r2SCAN shifted to the HSE06 gap gives KZn₂(HPO₄)(PO₄) (space group P-1) a direct absorption edge (α = 1 μm⁻¹) of 6.87 eV, a theoretical excess of the optical onset over the energy gap of 0.84 eV, a direct absorption edge (α = 10 μm⁻¹) of 7.50 eV, an α_dir(589 nm) of 0.00 per μm and an ideal solar cell efficiency η (thickness L = 0.5 μm, direct absorption) of 0.0 %.